We ran r²SCAN on NaAgTa2N4 (space group P1) (at 2 gigapascals) and found that its volume is 14.9 A^3/atom. We ran HSE on AuSnBi (space group I4mm) and found that its DOS within ~0.2 eV of EF is 0.364 states/eV per atom and its mean magnitude of the group velocity on the Fermi surface is 9.277 10⁵ m/s. We ran r2SCAN+rVV10 on FeGe2F6 (space group P-1) (-1% biaxial strain in the (001) plane) and found that its magnetization M is 0.44 μ_B/atom. We ran HSE on Hf3CoO (space group Cmcm) and found that its DOS within ~0.2 eV of EF is 0.342 states/eV per atom. We ran GGA-PBEsol on Ag2CuAsS4 (space group Ama2) and found that its formation energy from the elements is -0.06 eV/atom. When PuAu5 (space group P6/mmm) is calculated with LDA, the formation energy from the elements is -0.21 eV/atom. We ran GGA-PBEsol on Na2ScSbSe4 (space group P2/m) and found that its formation energy from the elements is -1.11 eV/atom. When BaSrGe4 (space group P2/m) (lattice parameters set to BaSrSi4 values) is calculated with r²SCAN, the mean distance to the closest neighbouring atom is 2.710 Å and the average distance from the Ge site to its 3 nearest neighbors is 2.510 Å.